DFT results

Crystal; Space group; System; Method; Volume [Å³/atom]
monoclinic CrRu₂Rh₆; C2/m, monoclinic; (001) biaxial strain, ε = +1.2%; r²SCAN+rVV10; 13.5
tetragonal GdZn₂SiGe; P4/nmm, tetragonal; -; DFT (PBEsol); 17.7